DFT results

adsorbate-free Cu (100) facet, surface Cu atom (bonded to H and 8 Cu; level with the adsorbate-free surface's top heavy atom; one of 4 alike) beside reacted trisilylamine (split into H8NSi3 (on Cu) and H (on Cu)), surface coverage 0.99 nm⁻²; RPBE ΔSCF on r2SCAN+rVV10 geometries (remark: its lab check passed, but had no case like this; other products may be lower); core-level Cu 2p3/2 binding energy (from the Fermi level, calibrated to one measured line) 932.65 eV; core-level Cu 2p3/2 binding-energy shift (relative to the substrate's own line) -0.16 eV